Calculated properties

Crystal	Space group	Method	Fröhlich coupling α of the more strongly coupled carrier, with r2SCAN's phonons
chalcopyrite ZnSnP$_{2}$	-	r2SCAN's bands and phonons, by Fröhlich's formula	0.2
Na$_{4}$MgSi$_{2}$Se$_{6}$	C2	r2SCAN's bands and phonons, by Fröhlich's formula	3.4
CaCrO$_{4}$	I4$_{1}$/amd	r2SCAN's bands and phonons, by Fröhlich's formula	6.0